DFT-PBE gives the (112̄0) surface plane of hexagonal WO₃ [P6/mmm, hexagonal] (t_film = 8.6 Å) (remark: doubtful: it includes the strain energy of another functional's geometry) a surface energy per unit area of 1.2 J/m².
DFT-PBE predicts that the (112̄0) surface plane of Li₃Sb [P6₃/mmc, hexagonal] (t_film = 11.4 Å) (remark: doubtful: it includes the strain energy of another functional's geometry) has a surface energy per unit area of 0.6 J/m².
DFT-PBE gives the (110) surface plane of PtSnSe₄ [Imma, orthorhombic] (t_film = 10.9 Å) a surface energy per unit area of 0.4 J/m².
SCAN predicts that the (101̄0) surface plane of Mg₆S₃Te₂Se [P31m, trigonal] (t_film = 19.2 Å) (remark: doubtful: it includes the strain energy of another functional's geometry) has a surface energy per unit area of 0.4 J/m².
DFT-PBEsol gives the (100) surface plane of MoHfN₂ [Pnnm, orthorhombic] (t_film = 7.5 Å) a surface energy per unit area of 2.4 J/m².
DFT-PBE gives the (112̄0) surface plane of ZnGaInO₄ [R3m, rhombohedral] (t_film = 6.7 Å) a surface energy per unit area of 0.9 J/m².
rVV10 predicts that the (110) surface plane of zinc-blende BiIn (t_film = 14.2 Å) (remark: doubtful: it includes the strain energy of another functional's geometry) has a surface energy per unit area of 0.4 J/m².
DFT-r2SCAN gives the (101) surface of gamma-TiCu [P4/nmm] (8.3 Å film) a surface energy per unit area of 2.4 J/m².
DFT-PBE gives the (112̄0) surface plane of Sn₂Mg₂As₃ [R3m, rhombohedral] (t_film = 6.1 Å) a surface energy per unit area of 0.5 J/m².
DFT-PBE predicts that the (001) surface plane of MoGe₂ [Pnma, orthorhombic] (t_film = 8.5 Å) (remark: doubtful: it includes the strain energy of another functional's geometry) has a surface energy per unit area of 2.2 J/m².
revPBE gives the (10-10) surface of hcp Fe [P63/mmc] (8.5 Å film) (remark: doubtful: it includes the strain energy of another functional's geometry) a surface energy per unit area of 3.4 J/m². Experimentally, Fe (Im-3m) has a mean surface energy of 1.95 J/m².
DFT (LDA) predicts that the (001) surface plane of rock-salt NbC [Fm3̄m, cubic] (t_film = 13.4 Å) (remark: doubtful: it includes the strain energy of another functional's geometry) has a surface energy per unit area of 1.8 J/m². When NbC (Fm-3m) is measured, the mean surface energy is 2.35 J/m².